Simulation summary

Q: What does PBE0-D3(BJ)//ωB97X-D3(BJ) give for dissociative electron attachment to gas-phase SnCl2(OH)2 producing SnCl2(OH)⁻ and OH (remark: not checked against measurements)?
A: The thermochemical threshold Eth(0 K) is -0.21 eV.

Q: What does PBE0-D3(BJ)//ωB97X-D3(BJ) give for the gas-phase ion-pair formation e⁻ + LaHEt2 → LaEt2⁺ + H⁻ + e⁻ (remark: not checked against measurements)?
A: The thermochemical threshold Eth(0 K) is 6.92 eV.

Q: What does ωB97M-V//ωB97X-D3(BJ) give for the gas-phase dissociative ionization e⁻ + Ga(OiPr)2 → Ga(OiPr)⁺ + OiPr + 2 e⁻ (remark: not checked against measurements)?
A: The thermochemical threshold Eth(0 K) is 10.35 eV.

Q: What does ωB97M-V//ωB97X-D3(BJ) give for the dissociative attachment of a free electron to AsOF2 (gas phase, products AsOF⁻ and F) (remark: not checked against measurements)?
A: The thermochemical threshold Eth(0 K) is 1.14 eV.

Task: estimate the r2SCAN-D4//ωB97X-D3(BJ) result for the gas-phase dissociative ionization e⁻ + GaMe(NHtBu) → Ga(NHtBu) + CH3⁺ + 2 e⁻ (remark: not checked against measurements).
Answer: thermochemical threshold Eth(0 K) 11.27 eV

Q: What does r2SCAN-D4//ωB97X-D3(BJ) give for the gas-phase dissociative ionization e⁻ + dmp → CH2NMe2⁺ + C2H4 + 2 e⁻ (parent molecule: 3-dimethylaminopropyl radical) (remark: not checked against measurements)?
A: The thermochemical threshold Eth(0 K) is 6.35 eV.

Q: What does CCSD(T)//ωB97X-D3(BJ) give for the reaction Ni(CO)2(NH3)(g) + e⁻ → Ni(CO)2(g) + NH3⁺(g) + 2e⁻ (remark: not checked against measurements)?
A: The thermochemical threshold Eth(0 K) is 11.21 eV.

Task: estimate the ωB97M-V//ωB97X-D3(BJ) result for e + OsI2 → I + OsI+ + 2e (dissociative ionization, gas phase) (remark: not checked against measurements; includes a large, rough spin-orbit shift).
Answer: thermochemical threshold Eth(0 K) 11.15 eV

Task: estimate the ωB97M-V//ωB97X-D3(BJ) result for the gas-phase dissociative ionization e⁻ + Mo(allyl)3 → Mo(allyl)2⁺ + allyl + 2 e⁻ (remark: not checked against measurements).
Answer: thermochemical threshold Eth(0 K) 8.86 eV

Task: estimate the r2SCAN-D4//ωB97X-D3(BJ) result for the gas-phase dissociative ionization e⁻ + SiMe3(nPr) → SiMe3 + nPr⁺ (rearranged) + 2 e⁻ (remark: not checked against measurements).
Answer: thermochemical threshold Eth(0 K) 10.69 eV

Task: estimate the CCSD(T)//ωB97X-D3(BJ) result for the gas-phase dissociative ionization e⁻ + RuCl2Br → RuClBr + Cl⁺ + 2 e⁻ (remark: not checked against measurements).
Answer: thermochemical threshold Eth(0 K) 15.34 eV

Task: estimate the ωB97M-V//ωB97X-D3(BJ) result for the gas-phase dissociative electron attachment e⁻ + TaCl5(SMe2) → TaCl4(SMe2)⁻ + Cl (remark: not checked against measurements).
Answer: thermochemical threshold Eth(0 K) 1.73 eV

Task: estimate the B2GP-PLYP-D3(BJ)//ωB97X-D3(BJ) result for the Al(NCO)⁺ + NCO⁻ channel in the electron-impact ion-pair dissociation of gas-phase Al(NCO)2 (remark: not checked against measurements).
Answer: thermochemical threshold Eth(0 K) 8.78 eV

Q: What does ωB97M-V//ωB97X-D3(BJ) give for the gas-phase dissociative electron attachment e⁻ + Nb(NtBu)(NEt2)3 → Nb(NEt2)3 + NtBu⁻ (remark: not checked against measurements)?
A: The thermochemical threshold Eth(0 K) is 5.32 eV.

Task: estimate the r2SCAN-D4//ωB97X-D3(BJ) result for the reaction Ga(NCO)(g) + e⁻ → Ga(g) + NCO⁺(g) + 2e⁻ (remark: not checked against measurements).
Answer: thermochemical threshold Eth(0 K) 16.31 eV

Task: estimate the ωB97M-V//ωB97X-D3(BJ) result for the gas-phase dissociative ionization e⁻ + TaCl5(OH2) → TaCl5⁺ + H2O + 2 e⁻ (remark: not checked against measurements).
Answer: thermochemical threshold Eth(0 K) 11.04 eV